Simulation summary

With r²SCAN+rVV10, we obtain for Ag2MgSiSe4 [Pc] a G-modulus of 13 GPa and a Young's modulus (Y) of 37 GPa.
With r²SCAN+rVV10, we obtain for (C5H9N4)(CH3O3S)·H2O [P-1] a G-modulus of 4 GPa and a Young's modulus (Y) of 12 GPa.
With r²SCAN+rVV10, we obtain for tetragonal Cd4MnTe5 [I-4] a G-modulus of 13 GPa and a Young's modulus (Y) of 36 GPa.
Calculations on tetragonal Ba4O10Zr3 [I4/mmm] with r²SCAN+rVV10 yield a G-modulus of 78 GPa and a Young's modulus (Y) of 199 GPa.
Calculations on rhombohedral CeN2Th [R-3m] with r²SCAN yield a G-modulus of 84 GPa and a Young's modulus (Y) of 210 GPa.
Calculations on orthorhombic EuO4Sr3 [Cmmm] with r²SCAN+rVV10 yield a G-modulus of 63 GPa and a Young's modulus (Y) of 157 GPa.
With r²SCAN, we obtain for Y5Se6 [C2/m] a G-modulus of 41 GPa and a Young's modulus (Y) of 102 GPa.
Calculations on tetragonal AsKO4Zn [I-4] with r²SCAN+rVV10 yield a G-modulus of 7 GPa and a Young's modulus (Y) of 21 GPa.